compound; system; theory; remark; binding energy (positive if bound) relative to interstitial F 7.0 Å into the amorphous InGaZnO4 (Fermi level at the VBM of amorphous InGaZnO4) [eV]
an O vacancy with added F near the interface of amorphous SiO2 on amorphous InGaZnO4 (model 2); 6.6 Å into the amorphous InGaZnO4 from interface 1; hybrid DFT (HSE06); "one site in one model; a nearby site is lower; a lower state of another sort isn't counted; a lower structure may be missing; not checked against measurements"; 2.86